Computed values

| Formula | Space group | System | Method | Result | observed |
|---|---|---|---|---|---|
| AlRhRuSc | F-43m | - | DFT-PBE | mass density 7.61 g/cm³; energy above the convex hull of competing phases 24 meV per atom; cohesive energy per atom 5.83 eV per atom; N(E_F) 0.64 per eV per atom | - |
| Cs3TaS4 | Pnma | - | the Bethe-Salpeter equation (on r²SCAN's bands) | S_1 exciton binding energy (BSE) 1.446 eV; splitting between the lowest singlet and the lowest bright exciton 255 meV; E(first non-dark singlet) − E(S_1) 255 meV; total oscillator strength per unit volume of the lowest-energy bright exciton 0.29 per nm³; lowest bright exciton oscillator strength for optimally polarised light 0.9 per nm³; exciton singlet–triplet splitting 269.9 meV | - |
| Fe2Sr2BaN4 | Immm | - | DFT-r2SCAN | largest atomic magnetic moment 1.76 μB; magnetization 0.00 T; lowest energy among non-FM spin configurations, referenced to FM -321 meV per magnetic atom | - |
| GaSiS | R-3m | - | optB86b-vdW | mass density 3.33 g/cm³ | - |
| Sr2MnRuO6 | I4/m | - | r²SCAN+U | largest atomic magnetic moment 3.24 μB; magnetization 0.00 T; magnitude of the spin polarization at the Fermi level 0.0 %; lowest energy among non-FM spin configurations, referenced to FM -108 meV per magnetic atom | - |
| PbO | P213 | - | r²SCAN+rVV10 | mass density 9.76 g/cm³; energy above the convex hull of competing phases 52 meV per atom; cohesive energy per atom 4.19 eV per atom | PbO (phase not stated): cohesive energy = 661.5 kJ/mol, or 3.428 eV per atom (standard enthalpy of atomisation at 298 K); PbO (α, P4/nmm): density = 9.13 g/cm³ |
| RuSr2O3Br | Pmc2_1 | - | r²SCAN+rVV10 | ΔE_f -1.94 eV per atom | - |
| Mn5Ni2O12 | P-1 | - | DFT-PBE | mass density 5.07 g/cm³; cohesive energy per atom 4.98 eV per atom | - |
| KFe2S4 | I4/m | - | DFT-r2SCAN | largest atomic magnetic moment 2.86 μB; magnetization 0.00 T; magnitude of the spin polarization at the Fermi level 0.0 %; lowest energy among non-FM spin configurations, referenced to FM -298 meV per magnetic atom | - |
| SnAlCuS4 | I-4 | - | DFT-r2SCAN | mass density 3.65 g/cm³; energy above the convex hull of competing phases 32 meV per atom; cohesive energy per atom 3.96 eV per atom | SnAlCuS4 (spinel, Fd-3m): density = 4.171 g/cm³ (X-ray density) |
| MnRbO2 | P2_1/m | - | r²SCAN+U+rVV10 | largest atomic magnetic moment 3.29 μB; magnetization 0.00 T; lowest energy among non-FM spin configurations, referenced to FM -46.9 meV per magnetic atom | - |
| InPt2Ac2 | C2/c | - | DFT-r2SCAN | total magnetic moment per atom 0.00 μ_B/atom | - |
| VO (vanadium monoxide) | Pm-3m | spin polarisation off | DFT-PBE | ΔE_f -1.99 eV per atom | VO (face-centred cubic, Fm-3m): formation enthalpy = -431.8 kJ/mol (298 K) |
| U2Ba2Cs2O9 | C2 | spin polarisation off | DFT-r2SCAN | computed band-gap energy 2.13 eV | - |
| Ru2MnO6 | P6_3/mcm | - | r²SCAN+U | largest atomic magnetic moment 4.15 μB; magnetization 0.11 T | - |
| Mn4Mg3O8 | R-3m | - | r²SCAN+U | largest atomic magnetic moment 4.24 μB; magnetization 0.00 T; lowest energy among non-FM spin configurations, referenced to FM -28 meV per magnetic atom | - |